r2SCAN+rVV10 predicts that monoclinic TaPt<sub>3</sub>Se<sub>8</sub> [#12] has a density of states within about 0.4 eV of the Fermi level of 0.262 states/eV per atom.

r2SCAN predicts that orthorhombic Ba<sub>3</sub>MoN<sub>3</sub> [#63] has a density of states within about 0.4 eV of the Fermi level of 0.390 states/eV per atom.

BEEF-vdW gives In5Ga3Sb8 [C2/m] a density of states within about 0.4 eV of the Fermi level of 0.594 states/eV per atom.

r2SCAN gives rhombohedral Sc<sub>8</sub>ZrC<sub>6</sub> [#148] (at 1.5 GPa) a density of states within about 0.4 eV of the Fermi level of 0.423 states/eV per atom.

HSE06 predicts that tetragonal HfPdFeGa [#119] ([001]–[110] shear strain: +3.6%) has a density of states within about 0.4 eV of the Fermi level of 0.250 states/eV per atom and a largest spin moment on one atom of 2.763 μB.

PBEsol predicts that orthorhombic MoIrSi [#62] (with the lattice vectors of MoCoSi) has a density of states within about 0.4 eV of the Fermi level of 0.606 states/eV per atom.

r2SCAN gives Lu<sub>2</sub>Os<sub>2</sub>O<sub>7</sub> pyrochlore a density of states within about 0.4 eV of the Fermi level of 0.234 states/eV per atom, a spin polarisation near the Fermi level of -91.34 % and a largest spin moment on one atom of 1.658 μB.

MGGAC predicts that trigonal Hf<sub>2</sub>Zr<sub>2</sub>NbS<sub>10</sub> [#156] (+1% (0001) biaxial strain, out-of-plane dimension fixed) has a density of states within about 0.4 eV of the Fermi level of 0.184 states/eV per atom.

r2SCAN gives CoNi3Si4 [Pmc21] (-4.5% biaxial strain in the (001) plane, other dimensions held) a density of states within about 0.4 eV of the Fermi level of 0.243 states/eV per atom, an energy relative to the unstrained cell of 69.21 meV/atom and a mean in-plane stress, positive in tension of -23.32 GPa.

PBEsol predicts that hexagonal IrCu<sub>11</sub> [#189] (-1.5% isotropic strain within the (11-20) plane) has a density of states within about 0.4 eV of the Fermi level of 0.423 states/eV per atom, an energy relative to the unstrained cell of 4.321 meV/atom and a mean in-plane stress, positive in tension of -3.976 GPa.

LDA predicts that tetragonal CaSn<sub>2</sub>Cu<sub>3</sub>O<sub>6</sub> [#99] has a density of states within about 0.4 eV of the Fermi level of 0.374 states/eV per atom.

LDA predicts that trigonal Al<sub>2</sub>BN<sub>2</sub>P [#156] has a density of states within about 0.4 eV of the Fermi level of 0.139 states/eV per atom.

rev-vdW-DF2 gives trigonal HfSn<sub>4</sub>Se<sub>7</sub>Te<sub>3</sub> [#156] a density of states within about 0.4 eV of the Fermi level of 0.336 states/eV per atom.

PBEsol predicts that Ni2Fe2Co2Pd [Pm] (Pm order with 46% unlike pairs) has a density of states within about 0.4 eV of the Fermi level of 1.182 states/eV per atom, a spin polarisation near the Fermi level of -51.90 % and a largest spin moment on one atom of 2.586 μB.

r2SCAN gives Hf3Ta2RuN6 [P3m1] a density of states within about 0.4 eV of the Fermi level of 0.284 states/eV per atom.

r2SCAN gives cubic TaO<sub>3</sub> (tantalum trioxide) [#221] a density of states within about 0.4 eV of the Fermi level of 0.704 states/eV per atom.

PBEsol gives rhombohedral Ti<sub>7</sub>W<sub>6</sub> [#166] a density of states within about 0.4 eV of the Fermi level of 1.117 states/eV per atom.

r2SCAN+D3(BJ) gives rhombohedral Mo<sub>6</sub>Al<sub>7</sub> [#166] a density of states within about 0.4 eV of the Fermi level of 0.524 states/eV per atom.

HISS gives orthorhombic CaNi<sub>2</sub>Pd<sub>2</sub>Al<sub>6</sub> [#38] a density of states within about 0.4 eV of the Fermi level of 0.294 states/eV per atom.

optPBE-vdW predicts that tetragonal LaY<sub>3</sub>Ag<sub>4</sub>O<sub>4</sub> [#107] (+2% (100) biaxial strain, out-of-plane dimension fixed) has a density of states within about 0.4 eV of the Fermi level of 0.244 states/eV per atom.

r2SCAN predicts that Ti3Ni4Ge2Si2 [Immm] (+2% biaxial strain in the (001) plane, other dimensions held) has a density of states within about 0.4 eV of the Fermi level of 0.525 states/eV per atom, an energy relative to the unstrained cell of 12.91 meV/atom and a mean in-plane stress, positive in tension of 7.629 GPa.

HSE06+D3(BJ) predicts that trigonal Hf<sub>2</sub>ZrNbS<sub>8</sub> [#156] (at 6 GPa) has a density of states within about 0.4 eV of the Fermi level of 0.162 states/eV per atom.

revTPSS predicts that orthorhombic LuCrB<sub>4</sub> [#65] (with the lattice vectors of ScCrB<sub>4</sub>) has a density of states within about 0.4 eV of the Fermi level of 0.211 states/eV per atom.

HSEsol gives triclinic Co<sub>2</sub>PdPtNi<sub>5</sub> [#1] (remark: doubtful: the cells may be in different spin or electronic states, so their differences needn't come from the stated change) a density of states within about 0.4 eV of the Fermi level of 0.305 states/eV per atom, a spin polarisation near the Fermi level of -35.34 % and a largest spin moment on one atom of 2.266 μB.

r2SCAN gives monoclinic ordered Ta<sub>0.5</sub>Nb<sub>0.5</sub>WSi<sub>2</sub>C<sub>4</sub> [#8] a density of states within about 0.4 eV of the Fermi level of 0.307 states/eV per atom.

GAM gives orthorhombic CrHfCN [#74] a density of states within about 0.4 eV of the Fermi level of 0.347 states/eV per atom, a spin polarisation near the Fermi level of 64.81 % and a largest spin moment on one atom of 2.810 μB.

N12 gives trigonal ordered HfS<sub>0.2</sub>Se<sub>0.8</sub>Te [#156] a density of states within about 0.4 eV of the Fermi level of 0.261 states/eV per atom.

OFR2 gives tetragonal PtPdSb<sub>4</sub> [#123] a density of states within about 0.4 eV of the Fermi level of 0.336 states/eV per atom.

HSE06 predicts that W2CoRh [P1] (P1 order with 67% unlike pairs) has a density of states within about 0.4 eV of the Fermi level of 0.618 states/eV per atom.

PBEsol gives monoclinic Ni<sub>8</sub>As<sub>2</sub>P [#12] a density of states within about 0.4 eV of the Fermi level of 0.570 states/eV per atom, a shear modulus (Hill average) of 51.26 GPa, a Young's modulus (Hill average) of 141.8 GPa, a Poisson's ratio (Hill average) of 0.383, a longitudinal speed of sound in a polycrystal of 5.568 km/s and a transverse speed of sound in a polycrystal of 2.421 km/s.

PBEsol gives orthorhombic TaCu<sub>3</sub> [#59] a density of states within about 0.4 eV of the Fermi level of 0.348 states/eV per atom, a shear modulus (Hill average) of 67.05 GPa, a Young's modulus (Hill average) of 180.3 GPa, a highest zone-centre vibration of the computed cell of 246.9 cm⁻¹, a Poisson's ratio (Hill average) of 0.344 and a longitudinal speed of sound in a polycrystal of 4.857 km/s.

optPBE-vdW predicts that orthorhombic Mn<sub>2</sub>IrCo<sub>2</sub>PdAl<sub>2</sub> [#47] has a density of states within about 0.4 eV of the Fermi level of 0.424 states/eV per atom, a spin polarisation near the Fermi level of 37.40 % and a largest spin moment on one atom of 3.243 μB.